DFT results

reaction Ru(acac)3* → Ru(CH3C(O)CHC(CH2)O)(acac)2* + H* on Ru(0001) precovered with 1.3 acac per nm², 1.59 nm² cell, acac: acetylacetonate
functional: r2SCAN+rVV10//rev-vdW-DF2
remark: the same calculation in rev-vdW-DF2 missed its lab check on clean surfaces' barriers
activation energy from the adsorbed reactant: 0.09 eV
ΔΔE_TS (covered − clean, each vs. gas phase): 0.85 eV

NH2* → NH* + H* on Mo(321)
functional: optB88-vdW//rev-vdW-DF2
remark: the same calculation in rev-vdW-DF2 missed its lab check
activation energy from the adsorbed reactant: 1.11 eV